Computed values

w-Al0.67Sc0.33N:La with La at 16.7% of cation sites, (0001) film, -2% biaxial strain, one Al24Sc16La8N48 SQS / r2SCAN (remark: not checked against measurements) / static dielectric constant perpendicular to c at fixed strain: 13.71 / ε33^S (static): 16.12
non-crystalline SiO2 with 4.1 surface OH groups per square nanometer, methoxytrimethylsilane adsorbed, 1.45 nm² supercell / r2SCAN+rVV10 (remark: one patch of a glass that a learned potential made; the slab has a lower form) / adsorption-induced dipole moment per cell, positive if its positive end points away from the surface: 0.06 e Å / adsorption-energy ZPE correction: 0.06 eV / ΔS_ads^harm at 250 °C, 1 bar: -192 J/(mol K)
reaction Mo(PhEt)* + O* → Mo* + cyclo[C(CH2CH3)(O)CHCHCHCHCH]* on Mo(321), PhEt: ethylbenzene / rev-vdW-DF2 (remark: the saddle is only one stage's, and another may be higher; the barrier may be too low, as DFT didn't follow the whole path; DFT didn't follow the whole path) / Mo–C distance in the transition state, breaking bond: 3.03 angstrom / r(C···O) of the newly forming bond in the transition structure: 1.52 angstrom / imaginary frequency of the transition state (magnitude, rigid slab): 30 cm-1 / net Bader charge of the adsorbate at the transition state: -1.79 e / change in forward activation energy on including zero-point energy: 0.05 eV
wurtzite-structure Al0.67Sc0.33N containing 8.33 at.% magnesium and 8.33 at.% titanium relative to total cations, fully relaxed, one Al24Sc16Ti4Mg4N48 SQS, uniform switching through the layered hexagonal (P6_3/mmc) structure / r2SCAN+rVV10 / transition-state volume per cation: 22.75 Å3 / c/a at the transition state: 1.311 / theoretical bandgap energy (at the transition state): 1.40 eV
splitting of a free SnFCl3 molecule into neutral SnFCl2 and Cl fragments / PBE0-D3(BJ)//ωB97X-D3(BJ) (remark: not checked against measurements) / BDE(0 K): 3.49 eV
dimerized Si(100) slab (2×1 reconstruction, one terminal H per dimer atom), band of the bend of CH bonded to two C and Ru (mixed with the C-C stretch of CH bonded to two C and Ru; the 3rd highest in wavenumber of 6 such; 2 modes per cell) at the reacting site after the step Si-H* + RuCp2 → Si-Ru(C5H5)* + CpH, cell area 1.2 nm² / r2SCAN+rVV10 (remark: not checked against measurements; this method's intensities are noisy on Si and Ge, and weak ones by twofold or more; the product may have lower forms) / out-of-plane IR intensity per cell: 0.1 km/mol
TiN(100) (clean surface), full inhibitor layer of butylsilane (bound by SiH3(nBu) → SiC4H11* + ½ H2), 1.78 nm² slab cell, inhibitor loading 5.6 molecules/nm² / r2SCAN+rVV10 (remark: its electronic state is in doubt; the full layer is unfavourable at 200 °C and 100 Pa) / vacuum level relative to the Fermi level, E_vac − EF: 4.18 eV
the gas-phase dissociative electron attachment e⁻ + TeMe → Te + CH3⁻ / B2GP-PLYP-D3(BJ)//ωB97X-D3(BJ) (remark: not checked against measurements) / thermodynamic threshold (T = 0 K): 2.24 eV
bare Cu(111), intact adsorbed C2F4, coverage 1.14 per nm² / r2SCAN on r2SCAN+rVV10 geometries / work function after adsorption: 5.62 eV
gas-phase dissociative ionization e⁻ + Si(OH)(OtBu)2 → Si(OH)(OtBu) + OtBu⁺ (rearranged) + 2 e⁻ / r2SCAN-D4//ωB97X-D3(BJ) (remark: not checked against measurements) / thermodynamic threshold (T = 0 K): 8.97 eV
InGaZnO4 quenched into the amorphous state at 270 K ps⁻¹, O atom (bonded to 1 In and 2 Ga; to 2 In and 1 Ga without the defect; 2.70 Å from the defect) at interstitial H (charge -1; as a hydroxyl; nearest metals Zn at 2.4 Å, Ga at 2.4 Å, Ga at 2.8 Å, Ga at 3.4 Å and Ga at 3.6 Å) / r2SCAN (remark: such values missed their lab check; a learned potential made the glass; metals trap two of the electrons, and in HSE06 such forms are almost never as stable as charge +1; includes a lasting rearrangement of the glass) / NQCC C_Q for ¹⁷O: 5.34 MHz / electric field gradient asymmetry parameter: 0.20
Hf in place of Al at the 180° domain wall on (21-30) in wurtzite AlN, an IDB* with a kink every 2½ cells, whose step moves those kinks, charge +1, one defect per 82 Å² of wall / LDA on r2SCAN+rVV10 geometries (remark: not checked against measurements; uncorrected for its images' field, which can attract the wall) / defect–wall interaction energy, with attraction counted as positive: 0.047 eV / magnitude of the energy change of the defect from one domain to the other: 0.000 eV
loss of one Cl atom from adsorbed Hf(NH2)Cl2 to the Hf/N-terminated HfN(100) surface, leaving Hf(NH2)Cl* and Cl* / optB88-vdW//rev-vdW-DF2 (remark: this method puts whole depositions too far uphill; the program warned about an electronic state) / reaction energy at infinite separation of the adsorbed species: -0.10 eV
gas-phase reaction HCOOH → H2O + CO / RPBE//PBE0-D3(BJ) (remark: not checked against measurements) / heat of reaction, ΔH, at 298 K: 43.7 kJ mol⁻¹
the reaction AlClF2* → AlClF* + F* on Al-terminated Al3Ti(110) / r2SCAN+rVV10//rev-vdW-DF2 (remark: this method puts whole depositions too far uphill) / reaction energy at infinite separation of the adsorbed species: 0.56 eV
Si2N2O in Cmc21, vacancy of Si, charge -3, spin 1/2, about C1 symmetry, nucleus: N with 2 Si at 1.63 Å, 3.0 Å from the atom with the most spin / HSE06 / ¹⁴N HFC principal value Aii (lowest in magnitude): 9.15 MHz / principal component of A(¹⁴N) with the second-largest magnitude: 9.19 MHz / ¹⁴N HFC tensor principal value of greatest magnitude: 14.2 MHz / core contribution to A_iso(¹⁴N): -1.42 MHz